Simulation summary

RbLiSO4 (space group F-43m)
functional: MACE-MPA-0 (machine-learned potential)
lowest optical-branch frequency at the BZ center (negative for an imaginary mode): -79.80 cm⁻¹

PbMn$_{4}$Sr$_{2}$Ge$_{3}$ (space group #38)
functional: r2SCAN
remark: doubtful: it relaxed to a cell whose proportions differ from the given one's by over 8%
lowest optical-branch frequency at the BZ center (negative for an imaginary mode): 59.19 cm⁻¹

HgCdS$_{2}$ (space group #5), -1.2% (010) biaxial strain
functional: PBEsol
remark: doubtful
mean electronic dielectric constant ε$_{∞}$: 9.728
mean long-wavelength refractive index: 3.119

YCo3NiSn (space group P2/m)
functional: PBEsol
average volume per atom: 14.7 Å^3/atom